Within r2SCAN meta-GGA, SrBi2TiO6 [R32] is found to have a heat of formation of -2.0 eV atom⁻¹.
Within PET-OMAD-S (machine-learned potential), Ni5Ge3 [C2/c] (uniaxially strained by +2% along [001]) is found to have an energy relative to the unstrained structure of 2.160 meV per atom and a uniaxial stress σ (positive in tension) of 2.964 GPa.
rutile (titanium(IV) oxide) (ε_biax = +1.5% in the (001) plane) was studied in r2SCAN meta-GGA, where its frequency of the lowest Γ-point optical mode (negative values denote imaginary frequencies) equals -59.36 1/cm.
Within DFT (PBEsol), an atomically thin sheet of carbon (uniaxial strain εyy = +1%, y in-plane and ⊥ shortest lattice vector) is found to have a z_max − z_min of the atomic positions of 0.000 Å.
Hf2BO [R-3m] was studied in DFT (PBEsol), where its heat of formation equals -1.6 eV atom⁻¹.
Within DFT (PBEsol), In3Al4P3As4 [R3m] (at 3 GPa) is found to have a reciprocal of the direction-averaged inverse hole effective mass of 0.257 m₀.
ordered Cd0.5Hg0.5Te [P3m1] was studied in DFT (PBE), where its average volume per atom equals 37 Å³ per atom.
Within r2SCAN meta-GGA, ordered ZnS0.75Se0.25 [P3m1] is found to have a density ρ of 4.457 g/cm^3, an average distance from each atom to its closest neighbor of 2.347 Å, a lattice constant a of 3.852 Å, a c-axis length of 12.66 Å and an average nearest-neighbor distance at the 4-coordinate Zn site of 2.365 Å.
Within DFT (PBEsol), an atomically thin sheet of SnYSbTe4 (fixed SnBiSbTe4 cell) (remark: doubtful) is found to have a VBM depth below vacuum of 5.9 eV.
Within PBE+D3(BJ), LuNbP2I2 [Pm] (ε_biax = +3% in the (100) plane) is found to have a lattice constant a of 6.113 Å, a lattice parameter b of 3.924 Å, a c-axis length of 6.900 Å, a density ρ of 5.856 g/cm^3, an average distance from each atom to its closest neighbor of 2.636 Å and a shortest I–neighbor distance in the first coordination shell of 3.003 Å.
Within DFT (PBEsol), scandium orthotantalate [Cmmm] is found to have a reciprocal of the direction-averaged inverse hole effective mass of 2.115 m₀, a Voigt–Reuss–Hill shear modulus of 95.17 GPa, a modulus of elasticity (Hill average) of 246.9 GPa, a Poisson's ratio (Voigt–Reuss–Hill average) of 0.297 and a longitudinal wave speed cL in a polycrystal of 6.976 km s⁻¹.
Ni3Zn2Al [P4/mmm] (+2.4% uniaxial strain along [110], other dimensions held) was studied in DFT (PBE), where its average distance from each atom to its closest neighbor equals 2.498 Å, its shortest Al–neighbor distance in the first coordination shell equals 2.473 Å and its longest Al–X distance (X = first-shell neighbor) equals 2.815 Å.
Within mBJ, ordered InP0.25As0.75 [I-42m] is found to have a CBM effective mass of 0.04 m₀.
Mn2V2GeSi [P4mm] was studied in DFT (PBE) (remark: not the ground state; doubtful: it includes the strain energy of another functional's geometry), where its heat of formation equals -0.2 eV atom⁻¹.
Within DFT (PBE), V2Ni [Fm-3m] (pressurized to 6 GPa) is found to have a lattice constant a of 5.521 Å, a density ρ of 6.339 g/cm^3, an average distance from each atom to its closest neighbor of 2.390 Å, a shortest V–neighbor distance in the first coordination shell of 2.390 Å, a longest V–X distance (X = first-shell neighbor) of 2.390 Å and a ΔV/V of -3.485 %.
Within DFT (PBEsol), GaAs [R-3m] is found to have a density ρ of 5.216 g/cm^3, an average distance from each atom to its closest neighbor of 2.456 Å, a lattice constant a of 4.005 Å, a c-axis length of 19.89 Å and an average nearest-neighbor distance at the 4-coordinate As site of 2.463 Å. Experiment gives GaAs (zincblende, F-43m) a density of 5.317 g/cm³ (300 K).
Within DFT-LDA, ordered Hg0.5Zn0.5Te [P3m1] is found to have an average volume per atom of 31 Å³ per atom.
Within DFT (PBE), Ca2SrTi3O9 [Amm2] is found to have a computed direct gap Eg,dir of 2.333 eV.
lead nickel tungstate [Fm-3m] was studied in DFT (PBEsol) (remark: doubtful), where its CBM effective mass equals 0.69 m₀.
HfMoS4 [Pm] (+2% biaxial strain in the (001) plane) was studied in PBE+D3(BJ), where its average volume per atom equals 19 Å³ per atom.
Within PW91, LiNa2CuSe2 [P-6m2] (ε_biax = +0.5% in the (0001) plane) is found to have an energy relative to the unstrained structure of 0.347 meV per atom and an average in-plane normal stress (+ tensile, − compressive) of 0.528 GPa.
FeSi2 [Fm-3m] was studied in DFT (PBE), where its average DOS within approximately ±0.2 eV of the Fermi level equals 0.840 states/eV per atom, its Fermi-surface average of vF equals 4.169 10⁵ m/s, its spin polarization ratio near the Fermi energy equals -4.64 %, its maximum site-projected spin moment equals 0.236 μ_B and its energy relative to the P4/mmm phase equals 124.9 meV per atom.
In2AlSbAs2 [I-4m2] (ε_biax = -3% in the (001) plane) was studied in PBE+D3(BJ), where its computed E_gap equals 0.0 eV.
CdAl2HfO6 [P-3m1] was studied in HSE06@PBE, where its computed E_gap equals 3.4 eV.
Within PBE+D3, Ag5CuSn2 [Pm] (uniaxially strained by -3.6% along [001]) is found to have an average DOS within approximately ±0.2 eV of the Fermi level of 0.270 states/eV per atom.
Within DFT (PBE), YZr [P-6m2] (remark: without LO-TO splitting) is found to have a highest optical phonon frequency at Γ of 134 1/cm.
Within WC, CoMnFeS4 [Imma] (remark: not the ground state) is found to have a total magnetic moment per atom of 0.6 μB per atom.
Within DFT-LDA, Sn3Sb4 [P63/m] is found to have a frequency of the lowest Γ-point optical mode (negative values denote imaginary frequencies) of -42.68 1/cm.
MgZn2Te3 [P3m1] was studied in DFT (PBEsol), where its CBM effective mass equals 0.11 m₀.
Within r2SCAN meta-GGA, an atomically thin sheet of InSbSeTe2 is found to have a VBM depth below vacuum of 5.6 eV.
Within SevenNet-l3i5+D3(BJ) (machine-learned potential), w-aluminium nitride (-4.5% equibiaxial strain in (11-20), other strain components zero) is found to have an energy relative to the unstrained structure of 65.02 meV per atom and an average in-plane normal stress (+ tensile, − compressive) of -23.80 GPa.
Within DFT (PBE), ordered Si0.5Sn0.5 [P63mc] (uniaxially strained by -1% along [1-100]) is found to have a computed E_gap of 0.2 eV.